Computed values

Within harmonic transition-state theory on RPBE//rev-vdW-DF2, the reaction Hf(NH3)F2* → HfF2* + NH3* on Hf/N-terminated HfN(100) is found to have a log10 of the forward rate coefficient in s⁻¹ at 200 °C of 2.9, a log10 of the forward rate coefficient in s⁻¹ at 300 °C of 4.6, a log10 of the forward rate coefficient in s⁻¹ at 400 °C of 5.8 and a 300 °C reverse rate constant per site at unit coverages, log10(k/s⁻¹) of 7.2.
Within harmonic transition-state theory on optB88-vdW//rev-vdW-DF2, the elementary step Mo(C6H6)(CO)3* + O* ⟶ Mo(C6H6)(CO)2* + CO2* on O-precovered Mo(110) at 9.1 O per nm² (1.75 nm² surface supercell) (remark: the same calculation in rev-vdW-DF2 missed its lab check on clean surfaces' barriers; the barrier may be far too high, as the path may not begin at the reactant's lowest pose; may be too fast, as any rise to the separated fragments isn't counted) is found to have a log10 of the site-normalized forward rate constant in s⁻¹ at unit coverages, 200 °C of -34.4, a log10 of the site-normalized forward rate constant in s⁻¹ at unit coverages, 300 °C of -26.1 and a log10 of the site-normalized forward rate constant in s⁻¹ at unit coverages, 400 °C of -20.3.
Within harmonic transition-state theory on RPBE//rev-vdW-DF2, the reaction IrO(CH2CHCHCH2)* → IrO* + CH2CHCHCH2* on Ir(100) (remark: the surface itself rearranges; only an estimate, as no saddle converged) is found to have a log10 of the forward rate coefficient in s⁻¹ at 200 °C of -0.3, a log10 of the forward rate coefficient in s⁻¹ at 300 °C of 1.8, a log10 of the forward rate coefficient in s⁻¹ at 400 °C of 3.4 and a 300 °C reverse rate constant per site at unit coverages, log10(k/s⁻¹) of -9.9.
the reaction CH3OH* → CH2OH* + H* on Ru(10-15) precovered with 1.2 dmbd per nm² (1.69 nm² cell, dmbd: 2,3-dimethylbutadiene) was studied in harmonic transition-state theory on rev-vdW-DF2 (remark: this method missed its lab check on clean surfaces' barriers), where its log10 of the forward rate coefficient in s⁻¹ at 200 °C equals 9.5, its log10 of the forward rate coefficient in s⁻¹ at 300 °C equals 9.9, its log10 of the forward rate coefficient in s⁻¹ at 400 °C equals 10.2 and its 300 °C reverse rate constant per site at unit coverages, log10(k/s⁻¹) equals 4.9.
Within harmonic transition-state theory on RPBE//rev-vdW-DF2, the reaction cod* → cyclo[CH2CH2CHCHCH2CHCHCH]* + H* on Al/Cu-terminated θ-CuAl2(101) (cod: 1,5-cyclooctadiene) (remark: the reactant is unbound in this method, so this means little) is found to have a log10 of the forward rate coefficient in s⁻¹ at 200 °C of 1.7, a log10 of the forward rate coefficient in s⁻¹ at 300 °C of 3.5 and a log10 of the forward rate coefficient in s⁻¹ at 400 °C of 4.8.
the reaction Ru(CH3NC(CH3)NCH2)* → Ru* + CH3NC(CH3)NCH2* on Al/Ru-terminated RuAl(110) was studied in harmonic transition-state theory on rev-vdW-DF2 (remark: this method missed its lab check on barriers; the saddle has no imaginary mode on a rigid slab), where its log10 of the forward rate coefficient in s⁻¹ at 200 °C equals 3.0, its log10 of the forward rate coefficient in s⁻¹ at 300 °C equals 4.6, its log10 of the forward rate coefficient in s⁻¹ at 400 °C equals 5.7 and its 300 °C reverse rate constant per site at unit coverages, log10(k/s⁻¹) equals 5.2.
the reaction NHN* → NH* + N* on Rh(100) was studied in harmonic transition-state theory on optB88-vdW//rev-vdW-DF2 (remark: the same calculation in rev-vdW-DF2 missed its lab check on barriers), where its log10 of the forward rate coefficient in s⁻¹ at 200 °C equals 5.3, its log10 of the forward rate coefficient in s⁻¹ at 300 °C equals 6.7, its log10 of the forward rate coefficient in s⁻¹ at 400 °C equals 7.7 and its 300 °C reverse rate constant per site at unit coverages, log10(k/s⁻¹) equals -2.2.
loss of one F atom from adsorbed AlHF2 to the surface, forming AlHF* and F*, on Al-terminated Ni2Al3(10-11) was studied in harmonic transition-state theory on optB88-vdW//rev-vdW-DF2 (remark: the same calculation in rev-vdW-DF2 missed its lab check on barriers), where its log10 of the forward rate coefficient in s⁻¹ at 200 °C equals 7.5, its log10 of the forward rate coefficient in s⁻¹ at 300 °C equals 8.5, its log10 of the forward rate coefficient in s⁻¹ at 400 °C equals 9.2, its 300 °C reverse rate constant per site at unit coverages, log10(k/s⁻¹) equals 10.3 and its common logarithm of the reaction probability per molecule striking the surface from the gas at 300 °C equals 0.0.
the reaction CH2NC* → CH2* + CN* on Al/Cu-terminated η2-CuAl(001) (axes b < c < a) was studied in harmonic transition-state theory on RPBE//rev-vdW-DF2, where its log10 of the forward rate coefficient in s⁻¹ at 200 °C equals 3.8, its log10 of the forward rate coefficient in s⁻¹ at 300 °C equals 5.7, its log10 of the forward rate coefficient in s⁻¹ at 400 °C equals 7.0 and its 300 °C reverse rate constant per site at unit coverages, log10(k/s⁻¹) equals -3.2.
Within harmonic transition-state theory on rev-vdW-DF2, loss of one H atom from adsorbed CH3N(CH3)CH2CH2NCH3 to the surface, forming CH3N(CH3)CH2CH2NCH2* and H*, on Al-terminated NiAl(100) (remark: this method missed its lab check on barriers; the barrier may be too low, as DFT didn't follow the whole path) is found to have a log10 of the forward rate coefficient in s⁻¹ at 200 °C of 4.4, a log10 of the forward rate coefficient in s⁻¹ at 300 °C of 5.9, a log10 of the forward rate coefficient in s⁻¹ at 400 °C of 7.0 and a 300 °C reverse rate constant per site at unit coverages, log10(k/s⁻¹) of 0.9.
Within harmonic transition-state theory on r²SCAN+rVV10//rev-vdW-DF2, the reaction HBr* + O* → OH* + Br* on Mo/Si-terminated tetragonal MoSi2(110) (remark: the same calculation in rev-vdW-DF2 missed its lab check on barriers) is found to have a log10 of the site-normalized forward rate constant in s⁻¹ at unit coverages, 200 °C of 9.6, a log10 of the site-normalized forward rate constant in s⁻¹ at unit coverages, 300 °C of 10.1, a log10 of the site-normalized forward rate constant in s⁻¹ at unit coverages, 400 °C of 10.4 and a 300 °C reverse rate constant per site at unit coverages, log10(k/s⁻¹) of 3.8.
Within harmonic transition-state theory on RPBE//rev-vdW-DF2, the reaction cyclo[CH(SiI3)CHCHCHCH]* → (Cp)* + SiI3* on Ni/Si-terminated NiSi(010) (axes b < a < c) is found to have a log10 of the forward rate coefficient in s⁻¹ at 200 °C of 1.8, a log10 of the forward rate coefficient in s⁻¹ at 300 °C of 3.8, a log10 of the forward rate coefficient in s⁻¹ at 400 °C of 5.3 and a common logarithm of the reaction probability per molecule striking the surface from the gas at 300 °C of -11.0.
Within harmonic transition-state theory on r²SCAN+rVV10//rev-vdW-DF2, the reaction Zr(C2H5)F3(a) + H(a) → ZrF3(a) + C2H6(a) on Al-terminated (110) D0₂₃-ZrAl3 (remark: the same calculation in rev-vdW-DF2 missed its lab check on barriers; the saddle is only one stage's, and another may be higher; DFT didn't follow the whole path) is found to have a log10 of the site-normalized forward rate constant in s⁻¹ at unit coverages, 200 °C of 4.6, a log10 of the site-normalized forward rate constant in s⁻¹ at unit coverages, 300 °C of 6.2, a log10 of the site-normalized forward rate constant in s⁻¹ at unit coverages, 400 °C of 7.2 and a 300 °C reverse rate constant per site at unit coverages, log10(k/s⁻¹) of 8.6.
Within harmonic transition-state theory on optB88-vdW//rev-vdW-DF2, the reaction Co(CH2CHCH2)(CO)3* → Co(CH2CHCH2)(CO)2* + CO* on Si-terminated CoSi2(111) precovered with 5.4 CH3 per nm² (1.49 nm² cell) (remark: the same calculation in rev-vdW-DF2 missed its lab check on clean surfaces' barriers; the surface itself rearranges; only an estimate, as no saddle converged; may be too fast, as any rise to the separated fragments isn't counted) is found to have a log10 of the forward rate coefficient in s⁻¹ at 200 °C of 1.6, a log10 of the forward rate coefficient in s⁻¹ at 300 °C of 3.6 and a log10 of the forward rate coefficient in s⁻¹ at 400 °C of 5.0.